r2SCAN predicts that Sr6Mg5In (space group Cmmm) has an electrons per atom (filled shells, In 5s) of 1.7, a band centre from the Fermi level (filled shells, In 5s) of -5.01 eV, an electrons per atom (filled shells, In 5p) of 3.6 and a band centre from the Fermi level (filled shells, In 5p) of -0.96 eV.

r2SCAN gives Ti6Ni5Ru (space group C2/m) an electrons per atom (filled shells, Ti 3d) of 2.9, a band centre from the Fermi level (filled shells, Ti 3d) of -2.26 eV, an electrons per atom (filled shells, Ni 3d) of 8.8, a band centre from the Fermi level (filled shells, Ni 3d) of -2.55 eV, an electrons per atom (filled shells, Ru 4d) of 7.4 and a band centre from the Fermi level (filled shells, Ru 4d) of -3.03 eV.

r2SCAN gives B2 Cu1 Mn2 Rh5 (space group P4/mbm, no. 127) an electrons per atom (filled shells, B 2p) of 2.4 and a band centre from the Fermi level (filled shells, B 2p) of -4.75 eV.

r2SCAN predicts that Au3 Ba2 In4 Mg1 (space group P-4m2, no. 115) has an electrons per atom (filled shells, Ba 5p) of 6.0, a band centre from the Fermi level (filled shells, Ba 5p) of -13.68 eV, an electrons per atom (filled shells, Au 5d) of 9.7, a band centre from the Fermi level (filled shells, Au 5d) of -4.60 eV, an electrons per atom (filled shells, In 5s) of 1.5 and a band centre from the Fermi level (filled shells, In 5s) of -5.35 eV.